{"compound": "LaAgIn₅", "space_group": "P4/mmm", "method": "hybrid DFT (HSE06)", "calculated energy band gap [eV]": 0.0}
{"compound": "Zn2Hg2SSe2Te", "space_group": "Pmm2", "method": "r2SCAN+D3(BJ)-ATM", "mixing enthalpy with respect to Pmm2 Hg₄SSe₂Te and Pmm2 Zn₄SSe₂Te [meV/atom]": 19.29}
{"compound": "MoNi6In", "space_group": "P4/mmm", "method": "DFT (PBEsol)", "elastic stiffness coefficient c33 [GPa]": 286.5, "elastic stiffness coefficient c44 [GPa]": 107.4, "polycrystalline Poisson's ratio ν (Hill average)": 0.312, "polycrystalline P-wave velocity [km s⁻¹]": 5.811, "isotropic aggregate V_S [km s⁻¹]": 3.037, "Θ_D (elastic) [K]": 442.5}
{"compound": "TiSnS₂Te₂", "space_group": "C2", "system": "in the unit cell of WSnS₂Te₂", "method": "DFT (r2SCAN)", "calculated smallest valence-to-conduction band gap at the same k-point [eV]": 0.418}
{"compound": "Ta₂GaB", "space_group": "P6₃/mmc", "method": "DFT (PBEsol)", "elastic stiffness coefficient c33 [GPa]": 293.8, "elastic stiffness coefficient c44 [GPa]": 150.4, "polycrystalline Poisson's ratio ν (Hill average)": 0.241, "polycrystalline P-wave velocity [km s⁻¹]": 5.255, "isotropic aggregate V_S [km s⁻¹]": 3.071, "Θ_D (elastic) [K]": 414.5}
{"compound": "VMoP₂", "space_group": "Pmc2₁", "method": "DFT (r2SCAN)", "total EPC strength λ": 0.576, "electron mean free path (EMFP) at 300 K [nm]": 2.549}
{"compound": "K₂BrCl", "space_group": "P6̄m2", "method": "DFT (r2SCAN)", "V/N [Å³ per atom]": 42}
{"compound": "AgAlSiSe₄", "space_group": "I4̄", "system": "-2% strain applied along the [001] axis", "method": "hybrid DFT (HSE06)", "calculated smallest valence-to-conduction band gap at the same k-point [eV]": 3.231}
{"compound": "Mg₂NbIn", "space_group": "P4/mmm", "method": "SOGGA11", "bulk modulus K [GPa]": 68}
{"compound": "Bi₃SbS₄Br₄", "space_group": "P1", "system": "(100) biaxial strain, ε = +2.4%", "method": "r2SCAN+D3(BJ)", "V/N [Å³ per atom]": 29}
{"compound": "LaSbAs₂O₈", "space_group": "I4̄", "method": "hybrid DFT (HSE06)", "calculated energy band gap [eV]": 4.3}
{"compound": "Pb₂GeSSe₂", "space_group": "Imm2", "method": "mBEEF", "direction-averaged hole mass m_h (harmonic mean) [m_e]": 0.171}
{"compound": "MgTi₂B₆", "space_group": "P6/mmm", "system": "in the unit cell of MgSc₂B₆", "method": "DFT (r2SCAN)", "intrinsic resistivity at 300 K [uOhm cm]": 21}
{"compound": "SnIrF₆", "space_group": "R3̄", "method": "SevenNet-l3i5 (machine-learned potential)", "lowest zone-centre optic mode frequency (negative when imaginary) [cm⁻¹]": 71.86}
{"compound": "CrGe₄", "space_group": "Im3̄m", "method": "DFT (PBEsol)", "calculated energy band gap [eV]": 0.0}
{"compound": "FrRuCl₂F₄", "space_group": "P1̄", "method": "MS-PBEl", "remark": "not the ground state", "maximum local spin moment [Bohr magnetons]": 2.105}
{"compound": "Mg2ZrTiN4", "space_group": "P2/m", "method": "DFT (PBEsol)", "V/N [Å³ per atom]": 11}
{"compound": "Cs2KCuF6", "space_group": "Fm-3m", "method": "MACE-MPA-0 (machine-learned potential)", "lowest zone-centre optic mode frequency (negative when imaginary) [cm⁻¹]": 56.32}
{"compound": "Y₂Sc₃N₅", "space_group": "C2/m", "method": "LC-ωPBE", "calculated smallest valence-to-conduction band gap at the same k-point [eV]": 6.624}
{"compound": "NbPtCu₄", "space_group": "F4̄3m", "method": "MACE-MPA-0 (machine-learned potential)", "V/N [Å³ per atom]": 13}
{"compound": "YPdP", "space_group": "P6₃/mmc", "method": "hybrid DFT (HSE06)", "V/N [Å³ per atom]": 19}
{"compound": "In2Si2O7", "space_group": "Fd-3m", "method": "DFT (LDA)", "formation enthalpy [eV atom⁻¹]": -2.6}
{"compound": "gamma-Si₃N₄", "space_group": "Fd3̄m", "system": "+0.8% strain applied along the [001] axis", "method": "M06", "calculated smallest valence-to-conduction band gap at the same k-point [eV]": 5.694, "experiment": "unstrained Si3N4 (c (cubic), Fd-3m): band gap = 4.8 eV"}
{"compound": "Ta8AlGaGe2", "space_group": "P422", "method": "DFT (r2SCAN)", "lowest zone-centre optic mode frequency (negative when imaginary) [cm⁻¹]": 95.17}
{"compound": "Cr₂InGaO₈", "space_group": "Imm2", "method": "hybrid DFT (HSE06)", "net magnetization [Bohr magnetons per atom]": 0.2}
{"compound": "Ba2SrCaS4", "space_group": "P2/m", "method": "PET-MAD-S 1.6+D3(BJ) (machine-learned potential)", "bulk modulus K [GPa]": 52}
{"compound": "Cr₂In", "space_group": "I4/mmm", "method": "DFT (LDA)", "lowest zone-centre optic mode frequency (negative when imaginary) [cm⁻¹]": 165.2}
{"compound": "Ba₂Co₃S₅", "space_group": "Cmmm", "method": "DFT (PBEsol)", "remark": "not the ground state; doubtful: it relaxed to a cell whose proportions differ from the given one's by over 8%", "DOS within ~0.2 eV of E_F [states/eV per atom]": 0.769, "spin polarization around the Fermi energy [%]": -54.55, "maximum local spin moment [Bohr magnetons]": 1.191}
{"compound": "Mg₂Pd", "space_group": "P3̄m1", "method": "EAM (force field)", "V/N [Å³ per atom]": 19}
{"compound": "ZnZrPbO₅", "space_group": "P1̄", "method": "hybrid DFT (HSE06)", "calculated energy band gap [eV]": 2.7}
{"compound": "BaMg₂Zn₂", "space_group": "I4/mmm", "method": "DFT (PBEsol)", "lowest zone-centre optic mode frequency (negative when imaginary) [cm⁻¹]": 94.88, "phonon-limited basal-plane resistivity at 300 K [uOhm cm]": 23.11, "c-axis ρ_e-ph at 300 K [uOhm cm]": 27.19, "total EPC strength λ": 0.538, "electron mean free path (EMFP) at 300 K [nm]": 5.390}
{"compound": "TaZrCrRu", "space_group": "P4mm", "method": "DFT (r2SCAN)", "calculated density [g/cm3]": 10.92, "average nearest-neighbor distance [angstrom]": 2.729, "a [angstrom]": 3.164, "cell parameter along the c axis [angstrom]": 6.463, "average distance from the Zr site to its 14 nearest neighbors [angstrom]": 2.971}